DFT results

crystal	symmetry	case	theory	remark	result	experimental value
Nb$_{2}$Se$_{3}$ (niobium selenide)	P2$_{1}$/m	-	TM	-	density of states within about 0.2 eV of the Fermi level 0.500 states/eV per atom	-
Ni$_{2}$CuPb intermetallic	Fm-3m	-	PET-OMat-S (machine-learned potential)	without LO-TO splitting	highest zone-center phonon frequency 189 cm⁻¹	-
Zr3Bi2As	Cmcm	on the lattice of Zr3Bi2Sb	r2SCAN	-	elastic Debye temperature 275.6 K	-
ScZr$_{4}$TiGe$_{4}$ (scandium zirconium titanium germanide)	P4/m	using the ScZr$_{4}$TiSi$_{4}$ cell parameters	PET-OMat-S (machine-learned potential)	-	shear modulus (Hill average) 74.99 GPa; Young's modulus (Hill average) 190.3 GPa; elastic constant C11 233.7 GPa; elastic constant C12 75.00 GPa; elastic constant C13 107.3 GPa; elastic constant C33 188.2 GPa	-
Ni$_{4}$SnSi$_{3}$ (nickel tin silicide)	Cmm2	-	r2SCAN	-	bulk modulus 160 GPa	-
TiNi$_{3}$SiGe	P-6m2	-	rSCAN	-	volume 12.4 Å³ per atom	-
C$_{4}$H$_{10}$Cl$_{2}$N$_{10}$Zn	C2/c	-	rVV10	-	calculated smallest direct gap 4.220 eV	-
PuSe (plutonium selenide)	Pm-3m	-	PBEsol	-	formation energy -1.47 eV per atom	-
MnFeHfGe$_{2}$ (manganese iron hafnium germanide)	I-4m2	-	r2SCAN	-	net magnetic moment 1.08 μB per atom	-
AgCuHgGeSe$_{4}$	Ama2	-2.4% uniaxial strain parallel to [100]	HSE06	-	calculated band gap 0.00 eV	-
MnIrCoGe (manganese iridium cobalt germanide)	F-43m	-	PBEsol	-	formation energy -0.21 eV per atom	-
ScInAl$_{2}$N$_{4}$ (scandium indium aluminum nitride)	P4/mmm	-	PBEsol	-	bulk modulus 219 GPa	-
SrC2	P-1	started as P-1 (form 2)	MACE-MPA-0+D3(BJ) (machine-learned potential)	-	formation energy -0.04 eV per atom	SrC2 (tetragonal, I4/mmm): formation enthalpy = -0.259 eV/atom (298.15 K)
PtAuAg2	R-3m	-	EAM (force field)	-	volume 16.1 Å³ per atom	-
ZnTe (zinc telluride)	P6$_{4}$22	external pressure of 2 GPa	HSE06	-	calculated smallest direct gap 1.479 eV; hole mass (harmonic mean over directions) 0.237 m_e	ZnTe (F-43m) at ambient pressure: band gap = 2.28 eV (298 K); ZnTe (zincblende, F-43m) at ambient pressure: hole mass = 0.68 m_e (300 K)
CdMg7S6Se2	P3m1	+1% biaxial strain in the (0001) plane	PBEsol	-	calculated smallest direct gap 2.284 eV	-
Ba$_{6}$MgAg intermetallic	I4/mmm	-	HSE03	-	bulk modulus 11 GPa	-
VTiTaC$_{3}$ (vanadium titanium tantalum carbide)	Imm2	-	rev-vdW-DF2	-	density of states within about 0.2 eV of the Fermi level 0.389 states/eV per atom	-
Nb$_{5}$MnAu$_{4}$ intermetallic	P4/mmm	-	BEEF-vdW	-	density of states within about 0.2 eV of the Fermi level 0.953 states/eV per atom	-
ScHI$_{2}$	R3m	-	HSE06+D3(BJ)	doubtful: it includes the strain energy of another functional's geometry	formation energy -1.41 eV per atom	-
CsAcS$_{2}$ (cesium actinium sulfide)	P6$_{3}$/mmc	-	SevenNet-l3i5 (machine-learned potential)	without LO-TO splitting	highest zone-center phonon frequency 209 cm⁻¹	-
InAlPSb	R3m	-	HSE06	doubtful: it includes the strain energy of another functional's geometry	formation energy -0.27 eV per atom	-
Cr$_{3}$B$_{4}$ (chromium boride)	Immm	-	WC	-	density of states within about 0.2 eV of the Fermi level 0.645 states/eV per atom	-
NbPt$_{2}$ intermetallic	Fd-3m	-	PBEsol	-	bulk modulus 267 GPa	-